Simulation summary

formula; symmetry; system; theory; remark; result
Re₃Ir; Pm3̄m, #221; under biaxial strain of +2% in the (001) plane; SCAN; doubtful; elastic strain energy 19.17 meV/atom
corundum-type Mg4Ta2O9; P-3c1; -1.5% biaxial strain in the (0001) plane; r2SCAN meta-GGA; -; "elastic strain energy 6.013 meV/atom; half-trace of the in-plane stress tensor (compression negative) -5.861 GPa"
Ag₇Zr₆F₃₁; R3̄, #148; uniaxial strain ε = +1% along [112̄0]; PET-OMat-S (machine-learned potential); -; "elastic strain energy 0.294 meV/atom; uniaxial stress σ (positive in tension) 0.726 GPa"
Ge3Si2C; P3m1; +2% biaxial strain in the (10-10) plane; PET-OMAD-S (machine-learned potential); -; "elastic strain energy 8.513 meV/atom; half-trace of the in-plane stress tensor (compression negative) 3.691 GPa"